{"compound": "rock-salt SnTe", "space_group": "Fm-3m", "system": "dilute Cu solute", "method": "r2SCAN+rVV10", "remark": "it replaces Sn", "heat of solution at saturation [eV]": 0.43, "change of volume [Å³ per solute atom]": -20.4}
{"compound": "monoclinic Ti₄Ge₃Si", "space_group": "P2₁/m", "system": "dilute-limit Co incorporation", "method": "r2SCAN", "remark": "it replaces Ge", "heat of solution at saturation [eV]": 1.62, "change of volume [Å³ per solute atom]": -2.5, "solute moment [μB]": 0.9}
{"compound": "TiS", "space_group": "P-6m2", "system": "dilute Sb solute", "method": "r2SCAN", "remark": "it replaces S", "heat of solution at saturation [eV]": 1.63, "change of volume [Å³ per solute atom]": 13.5}
{"compound": "cubic Ti₇TaN₈", "space_group": "Fm-3m", "system": "dilute substitutional O impurity at the N site", "method": "r2SCAN", "heat of solution at saturation [eV]": 0.20, "change of volume [Å³ per solute atom]": 1.0}
{"compound": "L12 Ni₃Si", "system": "dilute-limit Ga incorporation", "method": "r2SCAN", "remark": "it replaces Si", "heat of solution at saturation [eV]": 0.01, "change of volume [Å³ per solute atom]": 2.5}
{"compound": "cubic ZrCu₄Ag", "space_group": "F-43m", "system": "dilute-limit Ru incorporation", "method": "r2SCAN", "remark": "it replaces Ag", "heat of solution at saturation [eV]": 0.12, "change of volume [Å³ per solute atom]": -3.0}
{"compound": "orthorhombic CoB", "space_group": "Pnma", "system": "dilute substitutional O impurity at the B site", "method": "r2SCAN", "heat of solution at saturation [eV]": 6.10, "change of volume [Å³ per solute atom]": 4.9}
{"compound": "YMgAg", "space_group": "P-62m", "system": "dilute Ga solute", "method": "r2SCAN", "remark": "it replaces Ag", "heat of solution at saturation [eV]": 0.12, "change of volume [Å³ per solute atom]": -2.6}
{"compound": "tetragonal InBi", "space_group": "P4/nmm", "system": "dilute-limit Mn incorporation", "method": "r2SCAN+rVV10", "remark": "it replaces In", "heat of solution at saturation [eV]": 0.77, "change of volume [Å³ per solute atom]": -5.8, "solute moment [μB]": 4.5}
{"compound": "tetragonal Sc₂Rh₅ZnB₂", "space_group": "P4/mbm", "system": "dilute-limit Nb incorporation", "method": "r2SCAN", "remark": "it replaces Sc", "heat of solution at saturation [eV]": -0.13, "change of volume [Å³ per solute atom]": -0.9}
{"compound": "L21 Co₂FeAl", "system": "dilute-limit Ta incorporation", "method": "r2SCAN", "remark": "it replaces Fe", "heat of solution at saturation [eV]": 0.41, "change of volume [Å³ per solute atom]": 7.9, "solute moment [μB]": -0.2}
{"compound": "V2AlC MAX phase", "space_group": "P63/mmc", "system": "dilute Ga solute", "method": "r2SCAN", "remark": "it replaces Al", "heat of solution at saturation [eV]": 0.03, "change of volume [Å³ per solute atom]": -0.8}